LAK with a full core hole on r2SCAN geometries run on a-InGaZnO4 model prepared by cooling at 270 K/ps, O atom (neighbours Ga at 1.86 Å (which has 5 O), Ga at 1.86 Å (3 O), Ga at 2.16 Å (5 O); 3.13 Å from the defect) at an O vacancy (charge 0; the missing O was bonded to 1 In and 2 Ga; nearest metals Ga at 1.4 Å, Ga at 1.5 Å, In at 2.3 Å, In at 3.3 Å and In at 3.7 Å), 1 eV broadening, energies calibrated against the measured ZnO peak (remark: not checked against measurements; a learned potential made the glass; includes a lasting rearrangement of the glass) finished: oxygen K-edge photoabsorption cross section at peak 1 of 2 = 1.01 Mb, oxygen K-edge photoabsorption cross section at peak 2 of 2 = 0.89 Mb